Calculated properties

When rhombohedral BiCs<sub>6</sub>SbTe<sub>6</sub> in R3m is calculated with B3LYP (remark: doubtful: it includes the strain energy of another functional's geometry), the energy of mixing from Cs3SbTe3 and Cs3BiTe3 in the R3m structure is 0.246 meV/atom.